Simulation summary

r²SCAN gives an O atom (bonded to 2 In and 2 Zn; 3.00 Å from the defect) at an O vacancy holding one H (charge -1; as H on metal; the missing O was bonded to 1 In, 1 Ga and 1 Zn; nearest metals Zn at 1.5 Å, Ga at 2.0 Å, In at 2.8 Å, In at 3.2 Å and Ga at 3.3 Å) in melt-quenched amorphous InGaZnO4 (quench rate 270 K/ps) (remark: such values missed their lab check; a learned potential made the glass; it may ionize in a larger cell; metals trap two of the electrons, and in HSE06 such forms are almost never as stable as charge +1) a ¹⁷O quadrupole coupling C_Q (eQV_zz/h) of -2.32 MHz and an electric field gradient asymmetry parameter of 0.77.
HSE06 on r2SCAN geometries predicts that an O atom (bonded to 1 In, 2 Ga and 1 Zn; 2.80 Å from the defect) at an O vacancy (charge +2; the missing O was bonded to 2 In and 1 Ga; nearest metals In at 2.2 Å, Ga at 2.7 Å, Zn at 2.7 Å, In at 2.7 Å and Zn at 3.0 Å) in a-In–Ga–Zn–O with cation ratio In:Ga:Zn = 2:1:1 (remark: such values missed their lab check; a learned potential made the glass) has a ¹⁷O quadrupole coupling C_Q (eQV_zz/h) of 3.10 MHz.
r²SCAN predicts that an O atom (bonded to 3 In and 1 Ga; 3.73 Å from the defect) at interstitial H (charge -1; as a hydroxyl; nearest metals Zn at 2.4 Å, Zn at 2.5 Å, In at 2.8 Å, In at 2.9 Å and In at 2.9 Å) in a-In–Ga–Zn–O with cation ratio In:Ga:Zn = 2:2:1 (remark: such values missed their lab check; a learned potential made the glass; metals trap two of the electrons, and in HSE06 such forms are almost never as stable as charge +1; includes a lasting rearrangement of the glass) has a ¹⁷O quadrupole coupling C_Q (eQV_zz/h) of 1.09 MHz and an electric field gradient asymmetry parameter of 0.89.
LAK on r2SCAN geometries predicts that an O atom (bonded to 4 Ga; to 3 Ga without the defect; 3.72 Å from the defect) at an O vacancy (charge 0; the missing O was bonded to 3 Ga; nearest metals Ga at 1.5 Å, Ga at 1.6 Å, Ga at 2.2 Å, Ga at 3.4 Å and Ga at 3.7 Å) in a-GaZnO (Ga:Zn = 5:1) (remark: such values missed their lab check; a learned potential made the glass) has a ¹⁷O quadrupole coupling C_Q (eQV_zz/h) of 2.92 MHz.
r²SCAN gives an O atom (bonded to 3 In and 1 Ga; 2.94 Å from the defect) at interstitial H (charge +1; as a hydroxyl; nearest metals In at 2.6 Å, In at 2.7 Å, In at 2.8 Å, In at 2.9 Å and In at 3.0 Å) in a-InGaO (In:Ga = 3:1) (remark: such values missed their lab check; a learned potential made the glass; includes a lasting rearrangement of the glass) a ¹⁷O quadrupole coupling C_Q (eQV_zz/h) of 2.46 MHz and an electric field gradient asymmetry parameter of 0.40.
LAK on r2SCAN geometries predicts that an O atom (bonded to 3 Ga; 3.86 Å from the defect) at an O vacancy (charge 0; the missing O was bonded to 4 Ga; nearest metals Ga at 1.4 Å, Ga at 2.0 Å, Ga at 2.1 Å, Ga at 2.2 Å and Ga at 3.4 Å) in amorphous Ga2O3 (remark: such values missed their lab check; a learned potential made the glass) has a ¹⁷O quadrupole coupling C_Q (eQV_zz/h) of 5.03 MHz.
r²SCAN predicts that an O atom (bonded to 1 In, 1 Ga and 2 Zn; 2.62 Å from the defect) at interstitial H (charge -1; as H on metal; nearest metals Zn at 1.7 Å, Ga at 1.8 Å, In at 2.6 Å, Ga at 3.2 Å and Zn at 3.2 Å) in a-In–Ga–Zn–O with cation ratio In:Ga:Zn = 3:1:2 (remark: such values missed their lab check; a learned potential made the glass; usually not the lowest form at this charge) has a ¹⁷O quadrupole coupling C_Q (eQV_zz/h) of 2.74 MHz and an electric field gradient asymmetry parameter of 0.36.
r²SCAN gives an O atom (bonded to 2 In and 1 Zn; 3.64 Å from the defect) at interstitial H (charge -1; as H on metal; nearest metals In at 1.8 Å, Zn at 1.9 Å, Ga at 2.7 Å, In at 2.9 Å and In at 3.3 Å) in a-In–Ga–Zn–O with cation ratio In:Ga:Zn = 3:1:1 (remark: such values missed their lab check; a learned potential made the glass; usually not the lowest form at this charge) a ¹⁷O quadrupole coupling C_Q (eQV_zz/h) of 4.58 MHz and an electric field gradient asymmetry parameter of 0.73.
HSE06 on r2SCAN geometries predicts that an O atom (bonded to 2 Ga and 1 Zn; 3.23 Å from the defect) at an O vacancy (charge +2; the missing O was bonded to 1 Ga and 3 Zn; nearest metals Zn at 2.2 Å, Zn at 2.4 Å, Ga at 2.4 Å, Zn at 2.6 Å and Ga at 3.1 Å) in a-In–Ga–Zn–O with cation ratio In:Ga:Zn = 1:1:4 (remark: such values missed their lab check; a learned potential made the glass) has a ¹⁷O quadrupole coupling C_Q (eQV_zz/h) of 4.17 MHz.
LAK on r2SCAN geometries predicts that an O atom (bonded to 2 In and 1 Ga; 2.48 Å from the defect) at interstitial H (charge -1; as H on metal; nearest metals In at 1.8 Å, In at 2.1 Å, Zn at 2.5 Å, Ga at 2.5 Å and Zn at 3.2 Å) in a-In–Ga–Zn–O with cation ratio In:Ga:Zn = 4:2:3 (remark: such values missed their lab check; a learned potential made the glass; usually not the lowest form at this charge) has a ¹⁷O quadrupole coupling C_Q (eQV_zz/h) of 4.41 MHz.
LAK on r2SCAN geometries predicts that an O atom (bonded to 2 In and 2 Zn; 2.75 Å from the defect) at interstitial H (charge -1; as H on metal; nearest metals In at 1.9 Å, In at 1.9 Å, In at 2.8 Å, Zn at 3.0 Å and Zn at 3.2 Å) in a-In–Ga–Zn–O with cation ratio In:Ga:Zn = 5:1:6 (remark: such values missed their lab check; a learned potential made the glass; usually not the lowest form at this charge; the sign means little, as η is near 1) has a ¹⁷O quadrupole coupling C_Q (eQV_zz/h) of 0.83 MHz.
LAK on r2SCAN geometries predicts that an O atom (bonded to 2 In and 1 Ga; 3.20 Å from the defect) at an O vacancy holding one H (charge -1; as H on metal; the missing O was bonded to 2 In and 1 Ga; nearest metals In at 1.7 Å, In at 1.8 Å, In at 2.1 Å, In at 3.0 Å and In at 3.6 Å) in a-In–Ga–Zn–O with cation ratio In:Ga:Zn = 4:1:1 (remark: such values missed their lab check; a learned potential made the glass; it may ionize in a larger cell; metals trap two of the electrons, and in HSE06 such forms are almost never as stable as charge +1) has a ¹⁷O quadrupole coupling C_Q (eQV_zz/h) of 4.24 MHz.
r²SCAN gives an O atom (bonded to 2 Ga and 1 Zn at 1.91 to 1.92 Å) in a-In–Ga–Zn–O with cation ratio In:Ga:Zn = 1:2:1 (non-defective cell, melt-quench realization 1) (remark: such values missed their lab check; a learned potential made the glass) a ¹⁷O quadrupole coupling C_Q (eQV_zz/h) of 3.01 MHz and an electric field gradient asymmetry parameter of 0.50.
LAK on r2SCAN geometries predicts that an O atom (bonded to 3 In and 1 Zn; 3.90 Å from the defect) at interstitial H (charge +1; as a hydroxyl; nearest metals Zn at 2.5 Å, In at 2.6 Å, Zn at 2.6 Å, Zn at 2.6 Å and Zn at 2.6 Å) in a-InZnO (In:Zn = 1:3) (remark: such values missed their lab check; a learned potential made the glass; the sign means little, as η is near 1) has a ¹⁷O quadrupole coupling C_Q (eQV_zz/h) of -1.75 MHz.
LAK on r2SCAN geometries predicts that an O atom (bonded to 2 In and 2 Zn; 3.08 Å from the defect) at an O vacancy holding one H (charge +1; as H on metal; the missing O was bonded to 2 In, 1 Ga and 1 Zn; nearest metals Ga at 2.0 Å, In at 2.3 Å, In at 2.5 Å, Zn at 2.5 Å and In at 3.4 Å) in amorphous In-Ga-Zn oxide (In:Ga:Zn = 5:1:3) (remark: such values missed their lab check; a learned potential made the glass) has a ¹⁷O quadrupole coupling C_Q (eQV_zz/h) of 2.09 MHz.
HSE06 on r2SCAN geometries predicts that an O atom (neighbours Ga at 1.92 Å (which has 6 O), In at 2.01 Å (5 O), In at 2.28 Å (6 O); 2.87 Å from the defect) at an O vacancy holding one H (charge +1; as H on metal; the missing O was bonded to 1 In, 1 Ga and 2 Zn; nearest metals Zn at 1.9 Å, Zn at 1.9 Å, In at 2.3 Å, Ga at 2.9 Å and Ga at 3.6 Å) in a-In–Ga–Zn–O with cation ratio In:Ga:Zn = 1:1:2 (remark: such values missed their lab check; a learned potential made the glass) has a ¹⁷O quadrupole coupling C_Q (eQV_zz/h) of -5.32 MHz and an electric field gradient asymmetry parameter of 0.85.